Simulation summary

| Formula | Case | Functional | Remark | Smallest-magnitude principal value of the ¹⁰¹Ru hyperfine tensor [MHz] | Intermediate-magnitude principal value of the ¹⁰¹Ru hyperfine tensor [MHz] | ¹⁰¹Ru HFC principal value A_i (largest in magnitude) [MHz] | Core-polarization part of the isotropic ¹⁰¹Ru hyperfine coupling [MHz] |
|---|---|---|---|---|---|---|---|
| corundum (Al₂O₃) | Ru-on-Al substitution, charge +2, spin 3/2, about C3 symmetry, nucleus: Ru with 6 O at 1.89 to 1.96 Å, part of the defect and with the most spin | HSE06 | transition-metal guests' couplings missed their lab check; the orbital term is left out, and may be large | 69.1 | 69.9 | 69.9 | 20.7 |